formula, case, method, remark, defect-induced band shift relative to the Fermi level in cation plane 7 [eV], defect-induced band shift relative to the Fermi level in cation plane 8 [eV]
short-circuited TiN(111)/Pca2_1-Hf₀.₅Zr₀.₅O₂(001)/TiN(111) heterostructure with each electrode terminated by its Ti plane, "8 cation planes thick, ordered alloy, rock-salt TiN strained to fit the film, abrupt single-domain model, polarization counted from cubic fluorite, polarized from bottom to top, with one O vacancy between cation planes 6 and 7 from the bottom, on a site that is threefold in the bulk, one per 79 Å², neutral cell, planes counted from the interface that the polarization points away from", r²SCAN+rVV10, not checked against measurements; the film became distorted at an interface, 0.08, 0.00